Calculated properties

Calculations on dissociation of adsorbed SiHCl₃ into SiCl₃* and H* on Si-terminated MoSi₂(112) (tetragonal phase) bearing 2.4 (CH₃)₃CN per nm² (1.65 nm² cell) with RPBE//rev-vdW-DF2 (remark: the barrier may be too low, as DFT didn't follow the whole path) yield an apparent activation energy relative to the gas-phase reactant of 1.23 eV. With r2SCAN+rVV10//rev-vdW-DF2, we obtain for the reaction TiCp2(NH)* → TiCp2* + NH* on N/Ti-terminated TiN(100) (remark: the same calculation in rev-vdW-DF2 missed its lab check) a transition-state energy relative to the adsorbed reactant of 2.49 eV. With r2SCAN+rVV10, we obtain for a W interstitial defect in stibnite antimony trisulfide (#62) (remark: this charge state isn't settled) a distance between W and its nearest neighbor S in the +6 charge state of 2.17 Å, a distance between W and its nearest neighbor S in the +5 charge state of 2.18 Å, a distance between W and its nearest neighbor S in the +3 charge state of 2.42 Å, a distance between W and its nearest neighbor S in the 0 charge state of 2.15 Å, a distance between W and its nearest neighbor S in the -1 charge state of 2.23 Å and a distance between W and its nearest neighbor S in the -4 charge state of 2.32 Å. With BEEF-vdW on rev-vdW-DF2 geometries, we obtain for an ordered monolayer of the silanetriol C8H20O3Si (O-H* + R-Si(OH)3 → O-Si(OH)2R* + H2O, R = octyl) on hydroxylated wurtzite ZnO(0001), with 5.6 bridging OH per nm² (3.7 molecules per nm², 2 per cell) (remark: this kind of calculation missed its lab check; the polar slab has an unscreened field; such changes were mostly too negative; the silanes aren't cross-linked; protons moved, so the layer isn't quite the equation's product; includes a rearrangement of the surface) a ΔΦ (vacuum level shift, no band bending) of 2.22 eV. Calculations on an O atom (bonded to 3 Ga; 3.20 Å from the defect) at interstitial H (charge +1; as a hydroxyl; nearest metals Zn at 2.3 Å, Zn at 2.6 Å, In at 2.7 Å, Ga at 2.7 Å and Zn at 2.7 Å) in a-InGaZnO₄ model prepared by cooling at 270 K/ps with r2SCAN (remark: such values missed their lab check; a learned potential made the glass) yield an electric quadrupole coupling constant C_Q of the O-17 nucleus of 4.05 MHz and a quadrupolar asymmetry parameter η_Q of 0.67. Calculations on the Si–N bond-breaking reaction between OH⁻ and SiF₂-NH in the Si3N4 model ring SiF₂NH(SiH₂NH)₃ under aqueous conditions (3 further explicit waters, etchant at 1 mol/L, a second alternative to the lowest path found, associative path) with ωB97M-V/SMD//B3LYP-D4 (remark: this method missed its lab check; ωB97M-V's Si-N barriers are far below those from measured etch rates) yield a Gibbs free energy barrier at 25 °C (largest rise from the reactants or any preceding minimum) of 63.8 kJ mol⁻¹. With optB88-vdW//rev-vdW-DF2, we obtain for the reaction MoO2F2* → MoOF2* + O* on Mo(110) precovered with 10.7 CO per nm² (1.12 nm² cell) (remark: the same calculation in rev-vdW-DF2 missed its lab check on clean surfaces' barriers; the layer rearranges into a higher form than its reference, and a lower one may exist; the clean surface was searched harder than the layer) an E_TS(covered) − E_TS(clean), both relative to the gas phase of 2.77 eV. With HSE06, we obtain for a V_N–F complex near the Si(001)/Si₃N₄ interface (2.1 Å into the amorphous Si3N4 from interface 1) (remark: one site in one model) a net spin polarization N↑ − N↓ in charge state -1 of 1 Bohr magnetons, a d_min of the F atom (bond to Si, q = -1) of 1.615 Å, a q_IAO(F), charge state -1 of -0.53 e and a Hirshfeld spin on the main spin-bearing atom, Si, q = -1 of 0.54 Bohr magnetons. With r2SCAN with a full core hole, we obtain for an O atom (neighbours Ga at 1.89 Å (which has 4 O), Zn at 2.00 Å (4 O), Ga at 2.03 Å (5 O), In at 2.24 Å (6 O)) in amorphous mixed oxide of indium, gallium and zinc in the atomic proportions 2:2:1 (defect-free, quenched sample 7, 1 eV broadening, energy scale calibrated to ZnO's measured peak) (remark: not checked against measurements; a learned potential made the glass) an oxygen K-edge photoabsorption cross section at peak 1 of 3 of 1.23 Mb, an O K-edge XAS peak cross-section (peak 2 of 3) of 0.80 Mb and an O K-edge absorption cross section at the 3rd of 3 peaks of 0.46 Mb. Calculations on a pair made of Hf-site Ti and O-site C in ordered Hf₀.₅Zr₀.₅O₂ (#7) (polar orthorhombic phase, Hf and Zr in alternate (001) planes, charge +1, spin 1/2, on the O site with 2 Hf and 1 Zr at a mean 2.11 Å, about C1 symmetry) with HSE06 (remark: this charge is never the stable one) yield a total spin-up minus spin-down population of the C atoms of 0.61 electrons, a total spin-up minus spin-down population of the Hf atoms of 0.06 electrons, a total spin-up minus spin-down population of the O atoms of 0.27 electrons, a total spin-up minus spin-down population of the Ti atoms of -0.04 electrons and a total spin-up minus spin-down population of the Zr atoms of 0.10 electrons. Calculations on an O vacancy with 2 N in place of 2 O beside it near the interface of Al2O3 on Al0.25Ga0.75N(0001) (0.8 Å into the amorphous Al2O3 from interface 1, the Ga face, (0001), of Al0.25Ga0.75N against Al2O3) with HISS (remark: one site in one model; a nearby site is lower; a lower state of another sort isn't counted; a lower structure may be missing; not checked against measurements) yield a passivation energy with atoms taken from or released to N₂ and O₂ molecules, E_F at mid-gap of Al₀.₂₅Ga₀.₇₅N (negative exothermic) of 7.87 eV. With r2SCAN ΔSCF, we obtain for an In atom (neighbours O at 2.13, 2.13, 2.16, 2.19, 2.23 and 2.24 Å; nearest metal Zn at 2.95 Å) in amorphous mixed oxide of indium, gallium and zinc in the atomic proportions 5:1:6 (defect-free, quenched sample 6) (remark: not checked against measurements; a learned potential made the glass) a core-electron binding energy shift ΔCEBE of In 3d from the In mean in the defect-free film of -0.33 eV. Calculations on gaseous WClBr4 (name: tetrabromochlorotungsten) with G0W0@ωB97X-D3(BJ)//ωB97X-D3(BJ) (remark: not checked against measurements) yield an ionization energy of occupied level 13, counted from the highest, degenerate levels grouped of 13.8 eV, an ionization energy of occupied level 14, counted from the highest, degenerate levels grouped of 13.8 eV, an ionization energy of occupied level 15, counted from the highest, degenerate levels grouped of 13.8 eV, an ionization energy of occupied level 16, counted from the highest, degenerate levels grouped of 15.0 eV, an ionization energy of occupied level 17, counted from the highest, degenerate levels grouped of 23.8 eV and an ionization energy of occupied level 18, counted from the highest, degenerate levels grouped of 24.5 eV. Calculations on the aqueous oxidation of the Si-H bond of Si-H at a corner of a ten-atom cage cut from silicon and capped with H, as on a (111) face (a cluster model of silicon) by H2O2 with NH3 (3 further explicit waters, etchant at 1 mol/L, its parts already together, multistep oxidation) with ωB97M-V/C-PCM//B3LYP-D4 (remark: this method missed its lab check; probably too high, as this functional overestimates saddles with a long O-O bond) yield a free energy of the second transition state (H–O bond forming, Si–H and O–O bonds breaking, hydrogen transfer) with respect to the isolated reactants at 25 °C of 124.6 kJ mol⁻¹. With PBEsol ΔSCF on r2SCAN geometries, we obtain for a Zr atom (bonded to 6 O at 2.03 to 2.25 Å and 1 F at 2.09 Å; bonded to the added F; 3.2 Å into the orthorhombic Hf0.5Zr0.5O2 from the electrode's outer plane that the polarization points towards) at interstitial F (2.5 Å into the orthorhombic Hf0.5Zr0.5O2 from the electrode's outer plane that the polarization points towards) in a stack of orthorhombic Hf0.5Zr0.5O2 between W(001) electrodes with 6.0 more O per nm² (remark: atoms' shifts narrowly missed their lab check; one small model of the interface; the stack has a lower, rebuilt form; includes a wider rearrangement of the stack; without the defect, a final state screened by an electron from the metal, up to 1 eV under the poorly screened one; a final state screened by an electron from the metal, up to 1 eV under the poorly screened one) a Zr 3d chemical shift relative to the same atom in the absence of the defect of 0.17 eV, a Zr 3d initial-state shift referenced to the same atom without the defect of 0.09 eV and a final-state contribution to the Zr 3d core-level shift relative to the same atom without the defect of 0.08 eV. With rev-vdW-DF2, we obtain for Al(N(CH3)2)3 adsorbed on Al-terminated θ-CuAl2(001) precovered with 1.1 iPr-amd per nm² (1.83 nm² cell, iPr-amd: N,N'-diisopropylacetamidinate) (remark: the surface itself rearranges) a nearest-neighbor distance from adsorbate Al to surface Al of 2.66 Å, a closest N(ads)–Al(surf) contact of 2.00 Å, a maximum Al-N bond length within the adsorbate of 1.98 Å and a maximum C-N bond length within the adsorbate of 1.49 Å.